[r2SCAN+U] lutetium vanadium oxide (LuV₂O₆) (space group P1̄): bulk elastic modulus = 110 GPa